Simulation summary

gaseous Mo(NCMe)2⁺, sextet, rearranged, cation of: bis(acetonitrile)molybdenum by ωB97X-D3(BJ) => smallest Mo–N separation 2.151 Å